ScBi2SeS3Cl (Cm) | rMS-RPBEl (remark: doubtful: it includes the strain energy of another functional's geometry) | energy of mixing from ScBi2S4Cl and ScBi2Se4Cl in the C2/m structure -3.998 meV/atom